DFT results

Compound; Space group; Case; Method; Result; expt.
C5H5Cl3Hf; P2_1/m; at 1.5 GPa; r2SCAN+D3(BJ)+SOC; mean atomic volume 13.3 Å³ per atom; -
ilmenite-type LiNbO3; R-3; -; PBE0; calculated direct gap Eg,dir 6.377 eV; LiNbO3 (R3c): smallest direct gap 4.0 eV (single crystal, 298 K, direct transition)
F2 Fe1 S6; P-1; spins alternating (010) planes; r2SCAN+rVV10; calculated energy gap 1.30 eV; -
Cu1 In8 Ni2 Pd1; P422; -; DFT (PBEsol); compression modulus 90 GPa; -
Al1 Mn1; Pm-3m; -; DFT (r2SCAN); total magnetic moment per atom 1.60 μ_B/atom; -
Ag2 Au1 Ni1; P4/mmm; at 3 GPa; EAM (force field); mean atomic volume 15.3 Å³ per atom; -
Co4 Ga3 V1; Cmcm; at 2.5 GPa; DFT (r2SCAN); "density of states within about 0.4 eV of the Fermi energy 0.475 states/eV per atom; electron spin polarization in an energy window around EF 46.82 %; maximum local spin moment 0.752 μB"; -
Ir6 Ti1 V1; P-6m2; -; TPSS; density of states within about 0.2 eV of the Fermi energy 0.577 states/eV per atom; -